Computed values

## monoclinic AlSc2N3 (space group C2/m)
r2SCAN results
energy of formation: -1.81 eV per atom

## monoclinic ordered Al0.5Ga0.5PSe4 (space group C2)
PBEsol results
energy of formation: -0.26 eV per atom